Calculations on the (010) facet of KBiO2 (space group C2/c) (K-terminated, with Bi beneath, from the bulk band edges) with HSE06 hybrid DFT yield an ionization potential of 4.33 eV.

Calculations on the (001) facet of MgCd4Te5 (space group I-4m2) (terminated by a half-occupied layer of Cd, with Te, Cd, Te, Cd, Te and Cd beneath, from the bulk band edges) with HSE06 hybrid DFT yield an ionization potential of 5.61 eV.

Calculations on the (010) facet of Ti3TaO8 (space group P2) (terminated by 2 O, with Ti beneath, from the bulk band edges) with HSE06 hybrid DFT yield an ionization potential of 5.00 eV.

Calculations on the (100) surface of MnPt3O6 (space group Cmmm) (ending in half a plane of O over half a plane of Pt, half a plane of O and MnPtO2, from the bulk band edges) with HSE06 hybrid DFT yield an ionization potential of 6.31 eV.

Calculations on the (211) facet of Zr3SnO8 (space group P-43m) (terminated by a half-occupied layer of O, with O, ZrSnO (out of ZrSnO2) and 2 Zr beneath, from the bulk band edges) with HSE06 hybrid DFT yield an ionization potential of 8.70 eV.

With HSE06 hybrid DFT, we obtain for the (100) facet of Se2O5 (space group P2_1/c) (terminated by 2 O, with 3 O beneath, from the bulk band edges) an ionization potential of 9.16 eV.

Calculations on the (103) facet of stannite Ag2CdGeSe4 (Se-terminated, with Ge beneath, from the bulk band edges) with HSE06 hybrid DFT yield an ionization potential of 5.83 eV.

With r2SCAN meta-GGA, we obtain for the (11-1) facet of spodumene (LiAlSi2O6) (Li-terminated, with O beneath, from the bulk band edges) an ionization potential of 8.09 eV.

Calculations on the (01-15) facet of rhombohedral Al4C3 (Al-terminated, with Al and C beneath, from the bulk band edges) with HSE06 hybrid DFT yield an ionization potential of 4.10 eV.

With HSE06 hybrid DFT, we obtain for the (100) facet of Cu2SiSeS2 (space group Imm2) (Cu2SiSeS2-terminated, with Cu2SiSeS2 beneath, from the bulk band edges) an ionization potential of 5.62 eV.

Calculations on the (011) facet of Y4Al2O9 (space group P2_1/c) (O-terminated, with O and Al beneath, from the bulk band edges) with HSE06 hybrid DFT yield an ionization potential of 7.23 eV.

Calculations on the (11-20) facet of In3AlO6 (space group R-3) (terminated by a half-occupied layer of O, with O and 2 In beneath, from the bulk band edges) with HSE06 hybrid DFT yield an ionization potential of 7.31 eV.

With r2SCAN+rVV10, we obtain for the (10-13) surface of BiSiTe3 (space group P-31m) (ending in Te over Te, half a plane of Si2Te2, Bi, Te and Te, from the bulk band edges) an ionization potential of 5.04 eV.

Calculations on the (001) facet of Ca2MgMoO6 (space group P2_1/c) (Ca2O2-terminated, with 2 O beneath, from the bulk band edges) with HSE06 hybrid DFT yield an ionization potential of 6.05 eV.

With r2SCAN meta-GGA, we obtain for the (102) facet of chalcopyrite BeSiN2 (BeSiN2-terminated, with BeSiN2 beneath, from the bulk band edges) an ionization potential of 7.15 eV.

With HSE06 hybrid DFT, we obtain for the (11-20) facet of Sr7CaPt2O12 (space group R32) (terminated by 2 Sr, with 2 O beneath, from the bulk band edges) an ionization potential of 4.19 eV.